First-principles data

| formula | symmetry | method | result |
|---|---|---|---|
| Na3Ba4Mg | P4/mmm | r²SCAN | average Bader volume per Na atom 43.2 Å3; average Bader volume per Ba atom 52.1 Å3; average Bader volume per Mg atom 61.1 Å3 |
| CaCuIn | P$\bar{6}$2m, No. 189 | r²SCAN | elastic tensor component C$_{11}$ 95.4 GPa; elastic tensor component C$_{12}$ 31.4 GPa; elastic tensor component C$_{13}$ 45.7 GPa; elastic tensor component C$_{33}$ 68.6 GPa; elastic tensor component C$_{44}$ 37.4 GPa |